| Formula | Case | Theory | Remark | Result |
|---|---|---|---|---|
| clean monoclinic HfO₂(001) surface | C atom (bonded to 2 H and C, and to Hf of the surface) of intact adsorbed C2H4, coverage 0.95 per nm² | PBEsol ΔSCF on r2SCAN+rVV10 geometries | its lab check passed, but had no case like this; the surface is metastable, as it has a lower form; a bond of the surface opens | C 1s BE (vs. E_vac of the adsorbate-free surface, one-point calibration to experiment) 288.82 eV |
| amorphous InGaZn₄O₇ with an amorphous HfO₂ overlayer | Hf atom (bonded to 5 O at 2.03 to 2.22 Å and 1 N at 2.34 Å; bonded to the added N; 0.4 Å into the amorphous HfO2 from the interface) at an O vacancy with added N (charge +1; 0.2 Å into the amorphous HfO2 from the interface) in a stack | PBEsol ΔSCF on HSE06 geometries | atoms' shifts narrowly missed their lab check; one small model of the interface; the frozen core made Hf's shifts 21% too large in test molecules | Hf 4f core-level shift with respect to the mean binding energy in the interior of a-HfO₂ without the defect 0.11 eV; Hf 4f core-level shift in the initial-state approximation, relative to the average for atoms inside the amorphous HfO₂ in the absence of the defect 0.20 eV; Hf 4f final-state shift, referenced to the mean peak position in the interior of the pristine amorphous HfO₂ -0.09 eV |
| a-In–Ga–Zn–O with cation ratio In:Ga:Zn = 1:4:1 | O atom (bonded to 1 In and 2 Ga at 1.82 to 2.18 Å), defect-free, quenched sample 8 | r2SCAN with semicore states | such values missed their lab check; a learned potential made the glass | ¹⁷O QCC (C_Q) 5.22 MHz |
| aqueous conversion of [Pt(C3H2O4)(OH)2(H2O)2] (octahedral, singlet, ligand bound by 2 carboxyl O) to [Pt(C3H3O4)(OH)3(H2O)2] (octahedral, singlet, ligand bound by 1 carboxyl O, protonated at carboxyl O) | balanced by liquid water; ligand, in any protonation state: malonate | r2SCAN-D4/SMD//B3LYP-D4 with no outer waters | not checked against measurements | standard Gibbs free energy change at 25 °C 16.9 kJ mol⁻¹ |
| α-cristobalite SiO₂(101) surface with 4.9 single silanol groups per nm² | those unreacted O-H bonds that were held in place (5 per cell) around the step O-Hf(OMe)3* + H2S → O-Hf(OMe)2(SH)* + MeOH (earlier: Hf(OMe)4 monomer binds at O-H and loses OMe as MeOH), 1.6 nm² cell | finite-field PBEsol | not checked against measurements; the product may have lower forms; each bond is taken as a local mode | ΣI_IR of their stretches (after the step, E ∥ surface normal) 253 km/mol |
| Co(CO)₃(NO)* → Co(CO)₂(NO)* + CO* step on Si-terminated CoSi₂(111) already holding 2.7 N(CH₃)₂* per nm² | 1.12 nm² cell | RPBE//rev-vdW-DF2 | DFT didn't follow the whole path; the reactant is unbound in this method, so this means little | activation energy from the adsorbed reactant 1.45 eV |
| reaction Ru(C2H5)Cp(CO)2* → RuCp(CO)2* + C2H5* on Ru(10-15) precovered with 1.8 (Cp) per nm² | 1.69 nm² cell | harmonic transition-state theory on r2SCAN+rVV10//rev-vdW-DF2 | the same calculation in rev-vdW-DF2 missed its lab check on clean surfaces' barriers; the barrier may be far too high, as the path may not begin at the reactant's lowest pose; may be too fast, as any rise to the separated fragments isn't counted | log10 of the forward rate constant in s⁻¹ at 200 °C 2.5; log10 of the forward rate constant in s⁻¹ at 300 °C 4.3; log10 of the forward rate constant in s⁻¹ at 400 °C 5.6; log10 of the probability of reaction per impinging gas molecule at 300 °C, provided the layer does not block it 0.0 |
| β-Si3N4(0001) with 6.0 OH and 6.0 NH per nm² | C atom (in C12H33N4Zr; bonded to 3 H and C; C-C 1.53 Å; one of 3 alike) of reacted Zr(NEtMe)4 (turned into C12H33N4Zr (with H from the slab, on O)), coverage 0.67 per nm² | PBEsol ΔSCF on r2SCAN+rVV10 geometries | not checked against measurements; the surface is metastable, as it has a lower form; other products may be lower | core-level C 1s binding-energy shift relative to C bonded to 3 H and C in gaseous Zr(NEtMe)4 -0.06 eV |
| dangling bond on a Ga atom back-bonded to two As and one O, near the interface between Al₂O₃ and GaAs(001) terminated by Ga | 0.8 Å into the GaAs from interface 1, the upper cation-terminated (001) face of GaAs against Al2O3, total charge 0, reaction: among the atoms of Ga-H + H′2, a step that breaks Al-H and H-H and forms Ga-H and H-H | r2SCAN+rVV10 | one path at one site in one model; the start was held apart, and is no minimum; not checked against measurements | energy of reaction (final minus initial state) -1.02 eV |
| reaction AlH3(N(CH3)3)* → AlH2(N(CH3)3)* + H* on Al-terminated Al3Ta(110) precovered with 17.2 Al per nm² | 1.4 nm² cell | harmonic transition-state theory on RPBE//rev-vdW-DF2 | may be too fast, as any rise to the separated fragments isn't counted | log10 of the forward rate constant in s⁻¹ at 200 °C 9.5; log10 of the forward rate constant in s⁻¹ at 300 °C 10.2; log10 of the forward rate constant in s⁻¹ at 400 °C 10.7; log₁₀ of the surface reaction probability per collision from the gas phase at 300 °C -7.8 |
| a-In–Ga–Zn–O with cation ratio In:Ga:Zn = 1:3:6 | O atom (bonded to 1 Ga and 3 Zn; 3.25 Å from the defect) at interstitial H (charge -1; as H on metal; nearest metals Zn at 1.7 Å, Zn at 1.7 Å, Zn at 3.1 Å, Zn at 3.1 Å and Zn at 3.3 Å) | HSE06 on r2SCAN geometries | such values missed their lab check; a learned potential made the glass; usually not the lowest form at this charge | ¹⁷O QCC (C_Q) 3.42 MHz |
| bare Si(001)-2×1 | band of the bend of CH bonded to three Si (mixed with the scissor of AsH2 bonded to Si; 3 modes per cell) at the reacting site after the step AsH3(g) → AsH2* + H* (at the two atoms of one dimer (bare Si and bare C)), 2.4 nm² cell | r2SCAN+rVV10 | not checked against measurements; the product may have lower forms | absolute IR intensity A per cell (E-field perpendicular to the surface) 2.7 km/mol |